DFT results

compound, space group, system, method, remark, result
ordered In0.25Al0.75P, P-43m, "interstitial Si atom (Si_i), an ordered alloy", DD-RSH-CAM, a lower state may be missing; the guest may have taken a host atom's site; a charge may not be stable; this method missed its lab check, transition level ε(0/-) measured from the VBM 2.41 eV; transition level ε(0/-) measured down from the CBM 0.14 eV
(101)-oriented α-cristobalite SiO2 with a single-silanol surface concentration of 4.9 × 10¹⁴ cm⁻², -, "Cl atom (bonded to Sn; accepting an H bond from O; one of 2 alike) of intact adsorbed SnCl2, coverage 0.61 per nm²", HSE06 ΔSCF on r2SCAN+rVV10 geometries, not checked against measurements, ΔBE(Cl 2p3/2) vs. Cl bonded to Sn in SnCl2(g) -0.78 eV
abstraction reaction RhH(PF3)4 + Cl → Rh(PF3)4 + HCl in the gas phase, -, -, PW6B95-D3(BJ)//ωB97X-D3(BJ), the same calculation in ωB97M-V missed its lab check on transition metals' reaction enthalpies, enthalpy of reaction at 298 K -119.7 kJ/mol
"alpha-AlF3 (01-12), 6-fold coordinated site", -, "reaction Al* + NMe3(g) → Al(NMe3)* at a top Al atom (originally bonded to 6 F), 1.92 nm² cell", HSE06-D3(BJ)//r2SCAN+rVV10, not checked against measurements; a state may be metastable, ΔE of ligand uptake -1.54 eV